{"compound": "extra O atom at an interstitial site near the amorphous La2O3/amorphous SiO2 interface", "system": "1.8 Å into the amorphous La2O3 from interface 1, bonded to 4 La at charge +2, bonded to 4 La at charge -2", "method": "r2SCAN meta-GGA", "remark": "one site in one model; includes a wider rearrangement of the stack; the defect moves or rebonds away from this site; not converged with the cell's size; the same calculation in HSE06 missed its lab check", "Et − Ev (0/-2), a-La2O3 [eV]": 0.97}